First-principles data

## N vacancy near the interface, SiO2 on Si3N4, 6.2 Å from interface 2 in a-Si3N4, coordinated by 3 Si
HSE06 results
remark: one site in one model; this method missed its lab check
E_t − E_v (0/-1), a-Si3N4: 2.74 eV
separation between the amorphous Si3N4 conduction-band edge and the 0/-1 trap level, E_C − E_t: 1.71 eV
E_t − E_v (0/-1), a-SiO2: 5.08 eV
separation between the amorphous SiO2 conduction-band edge and the 0/-1 trap level, E_C − E_t: 2.40 eV
E_t − E_v (-1/-3), a-Si3N4: 3.25 eV
separation between the amorphous Si3N4 conduction-band edge and the -1/-3 trap level, E_C − E_t: 1.19 eV